DFT results

r2SCAN+U predicts that Mg1 Mo1 O6 Se1 (P21212) has an E_f of -1.84 eV per atom.

r2SCAN+rVV10 gives Br1 Cl1 Sn1 (Cm) an E_f of -0.93 eV per atom.